1. the aqueous equilibrium [SiO2(OH)2]²⁻ + C2H4O3 ⇌ [SiO(C2H2O3)(OH)2]²⁻ + H2O, ligand, in any protonation state: glycolate: r²SCAN-D4/SMD//B3LYP-D4 with no outer waters (remark: not checked against measurements, and ωB97M-V/SMD's mean absolute error on binding constants is 8.1 log units) log K at 25 °C 15.7
2. N in place of O with additional F near the interface of amorphous SiO₂ atop amorphous InGaZnO₄ in model 2, distance from interface 1 into the amorphous InGaZnO₄: 1.5 Å: HISS (remark: one site in one model; an unsure charge correction; includes a wider rearrangement of the stack; its depth differs with its charge; not checked against measurements) binding energy of F relative to a free F atom (positive if bound), Fermi level at the VBM of amorphous InGaZnO₄ 3.85 eV
3. CCHCHCHC* + O* → CCHCCHC* + OH* on Ru(0001): rev-vdW-DF2 (remark: this method missed its lab check; the barrier may be too low, as DFT didn't follow the whole path) activation barrier from reactants adsorbed at infinite separation 2.49 eV
4. single Br_Mo defect on a site 2.3 Å under the stepped (321) surface of Mo: r²SCAN+rVV10 on rescaled rev-vdW-DF2 geometries (remark: the same calculation in rev-vdW-DF2 missed its lab check on pure metals) substitution energy of Br for Mo (Br referenced to gas-phase HBr minus ½ H₂, Mo to solid Mo) 4.21 eV, segregation energy E_seg with respect to the same type of site at a depth of 4.0 Å (negative if this site is favoured) 0.20 eV
5. amorphous HfO₂ with 6.7 OH per 100 Å² of surface, reaction [C5HF6O2]* + HfCp(NMe2)3 → NMe2* + [C5HF6O2]Hf(C5H5)(NMe2)2* (HfCp(NMe2)3 = (cyclopentadienyl)tris(dimethylamido)hafnium) at a full inhibitor layer of hexafluoroacetylacetone (enol) (bound by Hhfac + OH* → C5HO2F6* + H2O; 2.5 per nm²), less one molecule per cell,, surface cell area 1.19 nm², p = 10 Pa: transition-state theory on rev-vdW-DF2//r²SCAN+rVV10 (remark: not checked against measurements; from a constrained structure, not a true saddle; one patch of a glass that a learned potential made; the reference layer relaxed to a lower form; with estimated vibrations) decadic logarithm of the rate coefficient in s⁻¹ for reaction out of the adsorbed state at 250 °C -12.4
6. the gas-phase dissociation TaCl5(PH3) → TaCl5 + PH3: B2GP-PLYP-D3(BJ)//ωB97X-D3(BJ) (remark: not checked against measurements) BDE(0 K) 0.77 eV
7. gaseous AlF2I, name: difluoroiodoaluminium: ωB97M-V//ωB97X-D3(BJ) ΔE_relax (cation, neutral geometry → cation geometry) -0.39 eV, ΔE_relax (anion, neutral geometry → anion geometry) -0.98 eV
8. single Mn adatom on the Cu(100) surface: r²SCAN+rVV10 adatom–Cu bond length (shortest) at the most stable site 2.51 Å, adatom z coordinate at its ground-state site, with the clean surface's topmost atom at z = 0 1.78 Å, Bader charge at the most stable site 0.53 e, absolute Hirshfeld spin moment of the adatom at its most stable site 4.81 μ_B
9. reaction Ni(iPr-amd)* → Ni(CH3CH(CH3)NC(CH3)NC(CH3)CH3)* + H* on Ni-terminated δ-Ni2Si(100) (axes b < a < c), iPr-amd: N,N'-diisopropylacetamidinate: optB88-vdW//rev-vdW-DF2 (remark: the same calculation in rev-vdW-DF2 missed its lab check) reaction barrier measured from the adsorbed reactant 0.74 eV
10. one Cu atom on free-standing graphene with a divacancy whose 4 rim atoms are alternately substituted by N and O: r²SCAN+rVV10 (remark: not checked against measurements; leaving the opening costs more) activation energy for penetration of the sheet from the site where it lands 0.04 eV
11. GaP (gallium phosphide), Si_P defect, -1 charge state, 1 × 10²⁰ defects per cm³, excluding phonon scattering by free carriers: r²SCAN + T-matrix and Boltzmann transport (remark: this method missed its lab check on dopants that give free carriers; the defect's scattering is probably a little low) lattice thermal conductivity at 300 K with a boundary scattering length of 20 nm 7.59 W/m·K, lattice thermal conductivity at 300 K with a boundary scattering length of 100 nm 20.0 W/m·K, lattice thermal conductivity at 300 K with a boundary scattering length of 1000 nm 50.7 W/m·K
12. bare TiN(100), reaction [C4H9S]* + MoOF4 → F* + [C4H9S]MoOF3* at a full inhibitor layer of butanethiol (bound by BuSH → C4H9S* + ½ H2; 5.6 per nm²), less one molecule per cell,, 1.78 nm² cell: r²SCAN+rVV10 (remark: not checked against measurements; the reference layer relaxed to a lower form) reaction energy from the separated reactants to the separated products 0.27 eV
13. one Re atom on free-standing graphene with a single C vacancy whose 3 rim atoms are replaced by N, where it lands: r²SCAN+rVV10 QTAIM charge of Re 1.18 e, Hirshfeld magnetic moment of Re 0.96 μ_B, total spin moment of the cell 1.15 μ_B, minimum Re–N separation 1.89 Å
14. rutile TiO2 with 3 Ga for Ti and 1 interstitial Ga in 16 formula units, lowest arrangement found, stress-free, space group P1, the ideal rutile cell's axes a ≤ b: DFT (LDA) (remark: not checked against measurements; the rutile cell can't hold a distortion that may lower it) a-axis length 4.560 Å, b lattice parameter 4.656 Å, c lattice parameter 2.915 Å, cell volume divided by the number of formula units 30.95 Å^3, maximum lattice angle deviation from 90° 0.7 degrees
15. IrPdB in Fdd2, structure optimized with r2SCAN, axes chosen so that b > a > c: HSE06 + Boltzmann transport with a constant mean free path (remark: not checked against measurements) three-axis-averaged transverse orbital Δρ/ρ(0) at Bℓ = 100 T nm (ℓ the mean free path) 1.6 %, three-axis-averaged transverse orbital Δρ/ρ(0) at Bℓ = 1000 T nm (ℓ the mean free path) 56 %, orbital contribution to the longitudinal magnetoresistance at Bλ = 100 T nm, averaged over x, y and z 0.83 %, orbital contribution to the longitudinal magnetoresistance at Bλ = 1000 T nm, averaged over x, y and z 20 %
16. aqueous cleavage of the Si-H bond of Si(OSiH3)3-H (a cluster model of silicon's native oxide) by water (helped by NH3), 3 added explicit waters, c(etchant) = 1 mol/L, along the associative path: LC-ωPBE-D3(BJ)/SMD//B3LYP-D4 (remark: this method missed its lab check; the change with temperature is unreliable) log10 of the Eyring rate constant per bond (s⁻¹) at 80 °C and 1 M etchant -1.1
17. amorphous phase of In-Ga-Zn-O with 1:3:6 cation stoichiometry, O atom (neighbours Ga at 1.82 Å (which has 3 O), Zn at 1.88 Å (3 O), Zn at 1.90 Å (4 O); 2.79 Å from the defect) at an O vacancy (charge +1; the missing O was bonded to 2 Ga and 1 Zn; nearest metals Ga at 1.7 Å, Ga at 1.7 Å, Zn at 2.0 Å, Zn at 3.1 Å and Zn at 3.5 Å): LAK on r²SCAN geometries (remark: a learned potential made the glass; this form is never the stable one in HSE06) s-projected atomic spin population (PAW sphere) 0.008 electrons, p component of the local spin magnetization in the PAW sphere 0.053 electrons
18. a free-standing (-101) film of 8 cation layers cut from monoclinic (P21/c) Hf0.5Zr0.5O2, Hf and Zr in alternate planes, in-plane lattice relaxed, with areas as cut, bare: r²SCAN+rVV10 (remark: not checked against measurements) mean Bader charge of the cations in cation layer 1, counted inward from the surface and averaged over the two faces 2.58 e, mean Bader charge of the cations in cation layer 2, counted inward from the surface and averaged over the two faces 2.65 e, mean Bader charge of the cations in cation layer 3, counted inward from the surface and averaged over the two faces 2.66 e, mean Bader charge of the cations in cation layer 4, counted inward from the surface and averaged over the two faces 2.66 e
19. zinc-blende aluminum phosphide in F4̄3m, Ti_Al defect: DD-RSH-CAM (remark: less sure for a partly filled d or f shell; this method missed its lab check) E(+/0) - E_VBM 0.89 eV, E_CBM - E(+/0) 1.60 eV, E(0/−) - E_VBM 2.17 eV, E_CBM - E(0/−) 0.32 eV
20. the intermediate in the aqueous cleavage of the Ga-As bond of Ga(OH)2(H2O)-AsH2 (a cluster model of GaAs) by water, no further explicit waters, etchant at 1 mol/L, hydrolysis; at this point: with the bond whole and no new group other than water on the metal: ωB97M-V/SMD//B3LYP-D4 Wiberg bond order (WBO) of the gallium–arsenic bond to the leaving group 0.63, net atomic charge of the gallium centre from intrinsic atomic orbitals 1.22 e, net atomic charge of the leaving As from IAO population analysis 0.37 e
21. a-InGaZnO₄ (cooling rate 270 K/ps), O atom (bonded to 1 In, 1 Ga and 1 Zn at 1.80 to 2.13 Å), quenched, defect-free, sample ID 6: LAK on r²SCAN geometries (remark: such values missed their lab check; a learned potential made the glass) ¹⁷O NMR quadrupolar coupling parameter C_Q 4.09 MHz
22. amorphous phase of In-Ga-Zn-O with 3:1:1 cation stoichiometry, Zn atom (bonded to 4 O at 1.89 to 2.17 Å), quenched, defect-free, sample ID 3: DFT-r2SCAN (remark: such values missed their lab check; a learned potential made the glass) nuclear quadrupole coupling constant C_Q of ⁶⁷Zn 32.1 MHz, EFG tensor asymmetry 0.41
23. gaseous InMe3(NH3), name: amminetrimethylindium: ωB97X-D3(BJ) energy of zero-point vibrations 3.900 eV
24. clean Ir(111), B atom (bonded to 3 Cl, and to Ir of the surface) of intact adsorbed BCl3, areal coverage of 0.98 per square nanometer: PBEsol ΔSCF on r²SCAN+rVV10 geometries (remark: its lab check passed, but had no case like this; at best metastable, as a reacted form is lower) B 1s core-electron binding energy (CEBE) from EF on a scale anchored to one measured line 191.05 eV